Simulation summary

2H-tungsten diselenide (#194) (+1.5% biaxial strain parallel to (0001)) was studied in r2SCAN+rVV10, where its energy relative to the unstrained structure equals 6.747 meV per atom and its average in-plane stress (tensile positive) equals 3.442 GPa.
Cd2HfSnO6 (R3) (+3% biaxial strain in the (0001) plane) was studied in TM, where its energy relative to the unstrained structure equals 21.30 meV per atom and its average in-plane stress (tensile positive) equals 9.164 GPa.